Cs2RbTlCl4 in I4/mmm, +2% uniaxial strain along [001] by LDA → energy difference ΔE with respect to the unstrained lattice 1.932 meV/atom, uniaxial tensile stress (negative in compression) 0.845 GPa
Al2Se3 in Cc, -2% biaxial strain in the (001) plane by r²SCAN+rVV10 → energy difference ΔE with respect to the unstrained lattice 5.367 meV/atom, mean biaxial stress (tension positive) -1.855 GPa
Br1 F2 Rb1 in P6$_3$/mmc, #194, biaxial ε$_∥$ = -1%, (0001) plane by PBEsol → energy difference ΔE with respect to the unstrained lattice 0.387 meV/atom, mean biaxial stress (tension positive) -0.183 GPa
Mg2Hg2ZnS5 in R3m, -0.75% biaxial strain in the (11-20) plane by MACE-MPA-0 (machine-learned potential) → energy difference ΔE with respect to the unstrained lattice 0.748 meV/atom, mean biaxial stress (tension positive) -0.661 GPa